GaIn2BiO6 [R3] was studied in DFT-LDA, where its hole mass (harmonic mean over directions) equals 1.942 m_e.
InSi2NbO8 [I-4m2] was studied in vdW-DF-C09, where its hole mass (harmonic mean over directions) equals 2.312 m_e.
Within PBEsol+D3(BJ), Li8S3O [Pm-3m] (+2.25% (001) biaxial strain, out-of-plane dimension fixed) (remark: doubtful) is found to have a hole mass (harmonic mean over directions) of 0.747 m_e.
indium(I) iodide [Cmcm] was studied in r²SCAN, where its hole mass (harmonic mean over directions) equals 0.272 m_e.